cassiterite (SnO2), V(Sn), spin state with total moment 0 μB for defect charge 0 and 1 μB for defect charge -1, metastable form of the defect at charge 0 | HSE06 (remark: the same atoms are lower as another defect) | mass-weighted structural difference ΔQ = (Σ m_i ΔR_i²)^½ between charge states 0 and -1 6.36 amu^½ Å | ΔR_max between charge states 0 and -1 1.00 Å
unsupported 6-cation-layer (001) slab cleaved from ferroelectric o-HfO2 (Pca21), polar axis c, 1×2 cell, with 2 × (OH⁻ added on the positive face and H⁺ added on the negative face), doped with 2 N for O and 1 O vacancy per 52 Å² cell, dopants in the outermost cation layer at the polarization's negative face | one-shot HSE06 on r2SCAN+rVV10 orbitals and geometries (remark: the same calculation in r2SCAN+rVV10 missed its lab check; the doped film is only metastable with the dopants in the middle; includes a rearrangement of a face with the dopants in the middle) | dopant E_seg vs. mid-film position (favorable if negative) -1.014 eV per N
Ba4Zr3O10 member of the Ruddlesden-Popper homologous series, (001) thin film, biaxial strain ε = 0%, Cmce symmetry, ideal Ruddlesden–Popper axes, a ≤ b | LDA (remark: the same calculation in PBEsol on the r2SCAN+rVV10 structure missed its lab check; its symmetry isn't settled) | ε_∞,aa 4.74 | b-axis optical permittivity 4.74 | high-frequency dielectric constant along c 4.77
MoSi2 (No. 139), one P atom captured by the Mo monovacancy, P coordinated by 7 Si and 1 Mo, vacancy formation energy included, P referenced to P2 gas and removed Mo to elemental Mo | RPBE on rescaled r2SCAN geometries (remark: not checked against measurements; vacancy energies converge slowly with the cell's size in this crystal) | E_sol (no ZPE) 4.57 eV | dissolution energy with r2SCAN zero-point correction 4.61 eV
clean (110)-oriented GaAs surface, reaction Al(CH3)3(g) → Al(CH3)2* + CH3* (dissociative adsorption; Al(CH3)2 goes to the Ga atom and CH3 to the As atom) at two top atoms that face each other across a trough (bare Ga and bare As), 1.35 nm² surface cell | transition-state theory on rev-vdW-DF2//r2SCAN+rVV10 (remark: r2SCAN+rVV10 missed its lab check on barriers) | lg(k/s⁻¹), adsorbed state → TS, at 400 °C -1.5 | lg(k/s⁻¹), adsorbed state → TS, at 550 °C 1.2 | lg(k/s⁻¹), adsorbed state → TS, at 700 °C 3.1
Al(CH3)2Cl adsorbed on Al/Cu-terminated η2-CuAl (001) (b < c < a axis convention) | RPBE//rev-vdW-DF2 (remark: the same calculation in rev-vdW-DF2 missed its lab check on binding energies) | harmonic-oscillator adsorption free energy at 10 Pa, 200 °C 0.62 eV | harmonic-oscillator adsorption free energy at 10 Pa, 300 °C 0.90 eV | harmonic-oscillator adsorption free energy at 10 Pa, 400 °C 1.18 eV
sixfold-coordinated site on the α-AlF3 (01-12) surface, reaction Al(CH3COO)3* → Al vacancy + Al(CH3COO)3(g) at a top Al atom (originally bonded to 6 F), 1.92 nm² surface cell | HSE06-D3(BJ)//r2SCAN+rVV10 (remark: not checked against measurements; a state may be metastable) | desorption energy of the etching product 6.23 eV
aqueous oxidation of the Si-Sb bond of SiH2(OH)-SbH2 (a cluster model of antimony-doped silicon) by peracetic acid, with 3 extra water molecules treated explicitly, 1 mol L⁻¹ etchant, oxidation via a multistep mechanism | ωB97M-V/SMD//B3LYP-D4 (remark: this method missed its lab check) | gas-phase electronic contribution to ΔG‡ at 25 °C 87.6 kJ/mol | solvation part of ΔG_act (continuum model, T = 25 °C) -54.9 kJ/mol | zero-point component ΔE_ZPE of the Gibbs activation energy at 25 °C 1.3 kJ/mol | thermal enthalpy correction to ΔG‡ (excluding ZPE) at 25 °C -1.2 kJ/mol | ΔG‡ − ΔH‡ at 25 °C (entropic term, −TΔS‡) 53.4 kJ/mol